Calculated properties

Within vdW-DF3-opt2, Co2Cu2In2BiSb (Pm) is found to have a calculated band-gap energy of 0.00 eV.

The (001) surface of K2CdGeSe4 (I-42m) (16.9 Å film) was studied in DFT-LDA, where its calculated band-gap energy equals 0.00 eV.

BiZn3I3 (#6) was studied in TPSSh, where its calculated band-gap energy equals 1.06 eV.

Cu2TlKCl4 (#23) was studied in HSE06 hybrid DFT, where its calculated band-gap energy equals 4.03 eV.

the (11-20) PtBa2 surface (#166) (d_slab = 11.3 Å) was studied in HSE06 hybrid DFT, where its calculated band-gap energy equals 0.00 eV.

A (10-11) film of In4AuNi2 (film thickness ~7 Å, plane indexed on the ordered lattice, Bi replacing the outermost In atoms) was studied in HSE06 hybrid DFT, where its calculated band-gap energy equals 0.00 eV.

Within N12-SX, the (010) surface of In4GaAs3Sb2 (Cm) (8.7 Å film) is found to have a calculated band-gap energy of 1.51 eV.

the (110) W3Ta5 surface (#123) (d_slab = 11.4 Å) was studied in DFT (PBEsol), where its calculated band-gap energy equals 0.00 eV.